At the r²SCAN+rVV10 level, KInSiS₄ in Cmcm shows a mh* (∥ c) of 0.60 m₀ and a hole effective mass along the a axis of 12 m₀.
At the r²SCAN+rVV10 level, Tl2Hg2Se2S in P-1 shows a formation energy per atom of -0.28 eV per atom.